Simulation summary

Mo4S5Te3 (Pm, no. 6), +3% uniaxial strain along [010] by HSE06@PBE => theoretical smallest valence-to-conduction band gap at the same k-point 1.517 eV
niningerite (magnesium sulphide) by PBE0@PBE => theoretical smallest valence-to-conduction band gap at the same k-point 5.592 eV
indium gallium selenide (InGa3Se4) (P3m1, no. 156) by r²SCAN => theoretical smallest valence-to-conduction band gap at the same k-point 1.069 eV
Y2BiSbO7 (Imma, no. 74), +5.4% shear strain between [001] and [010] by LDA => theoretical smallest valence-to-conduction band gap at the same k-point 2.558 eV
ScTlSe2 (R-3m), -3.6% uniaxial strain along [0001] by r²SCAN => theoretical smallest valence-to-conduction band gap at the same k-point 1.086 eV
CdIn2SiO6 (I4/m, no. 87), on the lattice of MgIn2SiO6 by LDA => theoretical smallest valence-to-conduction band gap at the same k-point 0.857 eV
BAlN2 (P-4m2, no. 115) by HSE => theoretical smallest valence-to-conduction band gap at the same k-point 4.402 eV
WMoS4 (P-6m2) by PBE+D3(BJ) => theoretical smallest valence-to-conduction band gap at the same k-point 1.544 eV [lab value: Mo0.5W0.5S2 (alloy, P63/mmc): smallest direct gap 1.86 eV (300 K, A exciton transition energy, exciton binding not added)]